When NbBi<sub>2</sub>LiO<sub>6</sub> (R3, No. 146) (R3 order with 67% unlike pairs) is calculated with HSE12s (remark: doubtful: it includes the strain energy of another functional's geometry), the relative energy taking the R3 atomic ordering with 71% unlike-species pairs as zero is 65.15 meV per atom.